First-principles data

When the mercury nitride HgN<sub>2</sub> in C2/m, #12 is calculated with SOGGA (remark: doubtful), the cell volume per atom is 23.3 A^3/atom.
We ran MACE-MPA-0 (machine-learned potential) on the point defect Mo<sub>Ti</sub> (site 3 of 3) in Ti-Ir compound Ti<sub>5</sub>Ir<sub>3</sub> in P4/mmm, #123 (1/20 substitution) and found that its substitution energy E<sub>sub</sub> is 1.21 eV.
When the point defect Sc<sub>Zn</sub> (q = 0) in Sc-Zn-Ga compound Sc<sub>3</sub>Zn<sub>2</sub>Ga in P4/mmm, #123 (24-atom simulation cell) is calculated with HSE06, the density of states within about 0.4 eV of the Fermi energy is 0.668 states/eV per atom.
When Ta<sub>4</sub>SbS<sub>7</sub> in P-3m1, #164 (far configuration) is calculated with HSE03+SOC, the density of states within about 0.4 eV of the Fermi energy is 0.516 states/eV per atom.
When the (110) surface of Ru-Ir compound RuIr<sub>3</sub> in P4/mmm, #123 (3.8 Å thick film) is calculated with r2SCAN, the vacuum work function is 5.56 eV.
We ran r2SCAN50 on the point defect Cl<sub>Br</sub> in NaO<sub>2</sub>Br in P2<sub>1</sub>/c, #14 (12.5% Cl substitution) and found that its calculated width of the largest electronic gap close to E<sub>F</sub> is 7.056 eV and its calculated HOMO-LUMO energy gap ΔE<sub>HL</sub> is 7.056 eV.
When the point defect Cr<sub>Cu</sub> in infinite-layer SrCuO<sub>2</sub> (1/8 substitution) is calculated with PBEsol (remark: doubtful), the substitution energy E<sub>sub</sub> is -1.80 eV.
We ran r2SCAN+rVV10 on a neutral N vacancy (site 2 of 8) in Sc3InAl4N8 in Pm (48-atom cell) and found that its calculated width of the largest electronic gap close to E<sub>F</sub> is 1.244 eV and its calculated HOMO-LUMO energy gap ΔE<sub>HL</sub> is 0.574 eV.
When a neutral Se-on-S antisite (site 2 of 5) in HgZn6S5Se2 in R3m (42-atom cell, from the pure elements) is calculated with PBEsol, the defect formation enthalpy ΔH<sub>f</sub> is 0.31 eV.
We ran HSE06 on the Y-Ag compound Y<sub>3</sub>Ag<sub>8</sub> in C2/m, #12 and found that its density of states within about 0.4 eV of the Fermi energy is 0.392 states/eV per atom.
We ran r2SCAN+D3(BJ) on the point defect P<sub>S</sub> (site 3 of 5) in tin platinum sulfide Sn<sub>4</sub>PtS<sub>10</sub> in P-3m1, #164 (1/30 substitution) and found that its substitution energy E<sub>sub</sub> is 2.47 eV.
We ran PET-OMat-S (machine-learned potential) on Ti<sub>6</sub>SnGePt in P-6, #174 and found that its modulus of rigidity (Hill average) is 49.21 GPa, its E<sub>Hill</sub> is 130.5 GPa, its Γ-point frequency of the computational cell's topmost phonon branch is 278.2 cm^-1, its Ti<sub>6</sub>Ge<sub>2</sub>Pt–Ti<sub>6</sub>Sn<sub>2</sub>Pt mixing energy (P-62m endmembers as reference) is -4.261 meV per atom, its Hill-averaged Poisson ratio is 0.325 and its longitudinal sound speed in the polycrystalline material is 5.173 km s⁻¹.
We ran LMBJ on GeSi13 in C2 and found that its calculated width of the largest electronic gap close to E<sub>F</sub> is 1.187 eV and its calculated HOMO-LUMO energy gap ΔE<sub>HL</sub> is 1.187 eV.
We ran HSE06 on Ta4B3Sn in P63/mmc and found that its density of states within about 0.4 eV of the Fermi energy is 0.198 states/eV per atom.
We ran r2SCAN on Ta4Cr in I4/m and found that its cell volume per atom is 16.8 A^3/atom.
We ran LDA on the point defect As_Se (site 2 of 2) in Pb3SSeTe in P3m1, No. 156 (1 in every 6 substituted) (remark: doubtful) and found that its total magnetization of the cell is 0.458 μB and its maximum atom-resolved spin moment is 0.059 μB.